First-principles data

- Sc10Sn3Sb3 [P-62m, #189], neutral scandium on the tin site (Sc_Sn), 32-atom host supercell: DFT (LDA) near-Fermi-level density of states (DOS, window half-width ≈ 0.4 eV) 1.019 states/eV per atom
- CaIrAl4Si2 [P4/mmm], Ni substituting for Si, 1 in 8: DFT-PBEsol near-Fermi-level density of states (DOS, window half-width ≈ 0.4 eV) 0.284 states/eV per atom
- Sr2Mg4InGa3 [P-4m2, #115], neutral indium on the gallium site (In_Ga) (4-fold site), 30-atom host supercell: DFT-r2SCAN near-Fermi-level density of states (DOS, window half-width ≈ 0.4 eV) 0.485 states/eV per atom
- Fe14CoGe [Cmmm, #65], neutral iron-site vacancy (V_Fe) (site 3 of 6), 32-atom host supercell: DFT-PBEsol near-Fermi-level density of states (DOS, window half-width ≈ 0.4 eV) 1.001 states/eV per atom, near-EF spin polarization -0.71 %, net spin magnetic moment per cell 63.17 Bohr magnetons, maximum spin magnetic moment on a single atom 2.441 Bohr magnetons